Computed values

rev-vdW-DF2 predicts that the band of the antisymmetric N-C stretch of CH3 bonded to N (mixed with the antisymmetric Si-O stretch of O bonded to two Si; the lower in wavenumber of 2 such; one mode per cell) at the reacting site after the step O-H* + SiMe2(NMe2)2 → O-SiMe(NMe2)2* + CH4 on amorphous SiO₂ surface model (OH coverage = 4.1 nm⁻²) (1.5 nm² supercell) (remark: such values missed their lab check in r2SCAN+rVV10; one small patch, and a learned potential made the glass; the product may have lower forms) has a ν̃_harm of 1105 cm-1.